With DFT (PBEsol), we obtain for rhombohedral Na3H6TaO7 in R3 (+2.4% biaxial strain in the (0001) plane, other dimensions held) a conduction-band effective mass of 0.54 m_e.
With HSE06@PBE, we obtain for cubic perovskite yttrium monoaluminate (at 15 GPa) a calculated min. direct gap of 5.422 eV.
Calculations on Mn2V2GeSi in P4mm with DFT (PBEsol) (remark: not the ground state) yield a mean atomic volume of 12.7 Å3/atom.
Calculations on cubic CeLaCu4 in F-43m with DFT (PBEsol) yield an E_form of -0.03 eV atom⁻¹.
Calculations on trigonal SnZnO2 in P3m1 with DFT (PBE) (remark: without LO-TO splitting) yield an ω_max(Γ) of 478 cm⁻¹.
With PBE+U, we obtain for rhombohedral Ca4VO6 in R-3c a mean atomic volume of 12.8 Å3/atom.
With r2SCAN+rVV10, we obtain for Ta8Nb2B5 in C2/m a N(E) within ~0.4 eV of EF of 0.574 states/eV per atom.
Calculations on hexagonal ordered W0.25Mo0.75Te2 in P-6m2 with rVV10 yield a lattice parameter a of 3.598 Å, a length of lattice vector c of 28.47 Å, a ρ_calc of 7.766 g/cm³ and an average nearest-neighbor distance of 2.766 Å.
Calculations on tetragonal lutetium orthotantalate in P-4m2 with r2SCAN meta-GGA (remark: doubtful) yield a conduction-band effective mass of 0.74 m_e.
Calculations on cubic Sc2Zn3Sb4 in P-43m (at 1 GPa) with DFT (PBE) yield a mean atomic volume of 29.0 Å3/atom.
With DFT (PBE), we obtain for tetragonal YPt2SnP in P4/nmm a N(E) within ~0.2 eV of EF of 0.443 states/eV per atom.
Calculations on tetragonal CaMnAsBi in I4/mmm with PET-OMat-S (machine-learned potential) yield a lowest zone-center optical phonon frequency (negative if imaginary) of 39.68 cm⁻¹.